[r²SCAN] single He atom inserted into amorphous Ta2N, highest transition state along the easiest infinite diffusion path in a single cell, Ta neighbor distances 1.90/2.00/2.30 Å (remark: a learned potential made the glass): partial charge on helium from Bader analysis = -0.15 e, He partial volume (approx.) = 7.8 Å³, max. displacement u_max of the host atoms (reached by Ta) = 0.26 Å
[r2SCAN+rVV10] Hf2Si2O5N2 in non-crystalline form, one He atom, solute at rest in its lowest-energy site in one amorphous cell, centred 2.6 Å from the nearest atom of the solute-free host, minimum solute–host separation r(He–O) = 2.64 Å (remark: a learned potential made the glass): Bader effective charge of helium = -0.02 e, maximum displacement d_max of any glass atom = 0.05 Å, E_strain (glass) = 0.00 eV
[r2SCAN+rVV10] amorphous Si44O66 (SiOₓ, x = 1.5), one He atom, at one cell's bottleneck, in a ring of 7 Si and 7 O atoms, centred 2.3 Å from the nearest atom of the undisturbed glass, closest contact He to O 2.42 Å, at the transition state (remark: the glass is a bond-switching model): Bader effective charge of helium = -0.02 e, maximum displacement d_max of any glass atom = 0.12 Å, E_strain (glass) = 0.03 eV
[r2SCAN+rVV10] Ta2O5 in non-crystalline form, one He atom, at one cell's bottleneck, in a ring of 6 Ta and 6 O atoms, centred 1.73 Å from the nearest atom of the undisturbed glass, closest contact He to O 2.09 Å, at the transition state (remark: a learned potential made the glass): Bader effective charge of helium = -0.03 e, maximum displacement d_max of any glass atom = 0.37 Å, E_strain (glass) = 0.26 eV
[r²SCAN] TiSi2 [Cmcm], one He atom captured by the Ti monovacancy, He coordinated by 10 Si: q_Bader(He) = -0.09 e, Bader atomic volume of helium = 5.1 Å³